Calculated properties

Q: What does GGA-PBEsol give for Mg3Sc3Zn2Al (P-62m) (on the lattice of Mg3Y3Zn2Al)?
A: The resistivity from phonons at 300 K (in the basal plane) is 111.4 μΩ cm, the resistivity from phonons at 300 K (along c) is 28.89 μΩ cm, the electron-phonon coupling constant λ is 0.401 and the electrons' mean free path at 300 K is 3.827 nm.